Calculated properties

- a-Si₃N₄ with an areal density of 4.3 per nm² for NH₂ and 4.3 per nm² for NH, reaction Ru(tmm)(CO)3 → Ru(tmm)(CO)2* + CO (Ru(tmm)(CO)3 = tricarbonyl(trimethylenemethane)ruthenium) at a full inhibitor layer of acetic acid (bound by AcOH + NH2* → C2H3O2* + NH3; 4.3 per nm²), A = 1.16 nm² per cell: optB88-vdW//r2SCAN+rVV10 (remark: not checked against measurements; a spectator ligand has slipped on or left its metal; from a constrained structure, not a true saddle; its edge-sharing tetrahedra may be unusually reactive; one patch of a glass that a learned potential made; the constraint may raise the top; the slab has a lower form; the true top may be higher) transition-state energy (relative to the separated reactants) 1.52 eV, activation barrier (from the adsorbed state) 2.34 eV, shift of the transition-state energy by the inhibitor (inhibited less uninhibited surface, each at its best site) 0.81 eV
- a-SiO₂ with a surface OH coverage of 4.1 per nm², reaction O-[C4H12NSi]* + MoO2Cl2 → O-MoOCl2(O[C4H12NSi])* at a full inhibitor layer of bis(dimethylamino)dimethylsilane (bound by SiMe2(NMe2)2 + H* → SiC4H12N* + C2H7N; 2.1 per nm²), less one molecule per cell,, A = 1.45 nm² per cell: rev-vdW-DF2//r2SCAN+rVV10 (remark: not checked against measurements; from a constrained structure, not a true saddle; one patch of a glass that a learned potential made; the reference layer relaxed to a lower form; the slab has a lower form) transition-state energy (relative to the separated reactants) 1.05 eV, activation barrier (from the adsorbed state) 1.61 eV
- a-Al₂O₃ with a surface OH coverage of 7.2 per nm², reaction O-H* + Mo(NtBu)2(NMe2)2 → O-Mo(NtBu)2(NMe2)* + HNMe2 (Mo(NtBu)2(NMe2)2 = bis(tert-butylimido)bis(dimethylamido)molybdenum) at a full inhibitor layer of aniline (bound by aniline + OH* → C6H6N* + H2O; 4.5 per nm²), less one molecule per cell,, A = 1.11 nm² per cell: rev-vdW-DF2//r2SCAN+rVV10 (remark: not checked against measurements; from a constrained structure, not a true saddle; one patch of a glass that a learned potential made; the slab has a lower form) transition-state energy (relative to the separated reactants) 5.56 eV, shift of the transition-state energy by the inhibitor (inhibited less uninhibited surface, each at its best site) 6.45 eV
- bare TiN(100) surface, reaction [C2H6N]* + Ru(tmm)(CO)3 → [C2H6N]Ru(tmm)(CO)2* + CO (Ru(tmm)(CO)3 = tricarbonyl(trimethylenemethane)ruthenium) at a full inhibitor layer of bis(dimethylamino)dimethylsilane (bound by SiMe2(NMe2)2 → SiC4H12N* + C2H6N*; 1.1 per nm²), A = 1.78 nm² per cell: rev-vdW-DF2//r2SCAN+rVV10 (remark: not checked against measurements; its electronic state is in doubt) transition-state energy (relative to the separated reactants) 1.05 eV, activation barrier (from the adsorbed state) 1.64 eV
- Ru(0001) (clean surface), reaction [C2H5O]* + HfCl4 → Cl* + [C2H5O]HfCl3 at a full inhibitor layer of ethanol (bound by EtOH → C2H5O* + ½ H2; 5.7 per nm²), A = 1.57 nm² per cell: r2SCAN+rVV10 (remark: not checked against measurements; a lower path may exist; from a constrained structure, not a true saddle; the top may be a constrained point on the way into the layer) transition-state energy (relative to the separated reactants) -0.17 eV
- bare W(110), reaction HfCp(OMe)3 → C8H13HfO3* + H* (by C-H scission; HfCp(OMe)3 = (cyclopentadienyl)trimethoxohafnium) at a full inhibitor layer of bis(dimethylamino)dimethylsilane (bound by SiMe2(NMe2)2 → SiC4H12N* + C2H6N*; 1.3 per nm²), less one molecule per cell,, 1.48 nm² cell: optB88-vdW//r2SCAN+rVV10 (remark: not checked against measurements) transition-state energy (relative to the separated reactants) -2.15 eV, activation barrier (from the adsorbed state) 0.11 eV, shift of the transition-state energy by the inhibitor (inhibited less uninhibited surface, each at its best site) 0.29 eV, reaction energy (from the separated reactants to the adsorbed products) -3.20 eV
- non-crystalline HfO₂, reaction Hf-O + H2O → Hf-OH + H-O of one molecule with one Hf-O bond, one bond chosen for a low-lying TS, d(Hf–O) = 2.08 Å, ∠Hf–O–Hf = 106° and 147° from this bond, 6 O on the attacked Hf, 3 Hf on the leaving O: r2SCAN on r2SCAN+rVV10 geometries (remark: barely checked against measurements; a learned potential made the glass; other bonds change too; probably about 0.2 eV too low, to judge by coupled cluster on molecules; the search is unsure in glasses with a metal; the attacked bond doesn't fully break) transition-state energy (relative to the free gas and the empty glass) -0.48 eV, activation barrier (from the molecule's lowest state beside the bond) 0.55 eV
- Cu native-oxide surrogate, Cu₂O(100) with 5.6 bridging OH per square nanometer, reaction O-H* + MoCl5 → O-MoCl4* + HCl at a full inhibitor layer of bis(dimethylamino)dimethylsilane (bound by SiMe2(NMe2)2 + H* → SiC4H12N* + C2H7N; 1.4 per nm²), A = 1.43 nm² per cell: rev-vdW-DF2//r2SCAN+rVV10 (remark: not checked against measurements; an unconfirmed saddle) transition-state energy (relative to the separated reactants) -0.81 eV, activation barrier (from the adsorbed state) 0.70 eV, shift of the transition-state energy by the inhibitor (inhibited less uninhibited surface, each at its best site) 0.68 eV
- bare Mo(110), reaction MoCl5 → MoCl4* + Cl* at a full inhibitor layer of butanoic acid (bound by nPrCOOH → C4H7O* + O* + ½ H2; 3.9 per nm²), 1.54 nm² cell: optB88-vdW//r2SCAN+rVV10 (remark: not checked against measurements; the inhibitors move aside, over an unknown barrier; the top may be a constrained point on the way into the layer) transition-state energy (relative to the separated reactants) -1.06 eV